DFT results

| crystal | system | theory | remark | result |
|---|---|---|---|---|
| SiHN(CH3)2(a) → SiN(CH3)2(a) + H(a) on the Si-terminated (112) face of the tetragonal polymorph of MoSi2 | - | rev-vdW-DF2 | not checked against measurements; the surface itself rearranges | reaction energy (each species adsorbed separately) 0.06 eV |
| amorphous TiO2 with 4.1 OH per 100 Å² of surface | reaction C4H12NOSi* + H2O → C4H13NOSi + OH* at a full inhibitor layer of bis(dimethylamino)dimethylsilane (bound by SiMe2(NMe2)2 + H* → SiC4H12N* + C2H7N; 2.0 per nm²), slab cell with a surface area of 1.46 nm² | r2SCAN+rVV10 | this method missed its lab check on layers' densities and losses; one patch of a glass that a learned potential made | reaction energy (from the separated reactants to the adsorbed products) -0.59 eV; reaction energy (from the separated reactants to the separated products) 1.06 eV; desorption energy of the gaseous product 1.65 eV |
| CH2NCH2* → CH2N* + CH2* on N/Ti-terminated TiN(100) | - | RPBE//rev-vdW-DF2 | not checked against measurements | reaction energy (each species adsorbed separately) 1.07 eV |
| cyclo[CCCCH(O)CHCH]* → CCHCHCH(O)CC* on Mo(321) | - | r2SCAN+rVV10//rev-vdW-DF2 | not checked against measurements | reaction energy (each species adsorbed separately) -0.49 eV |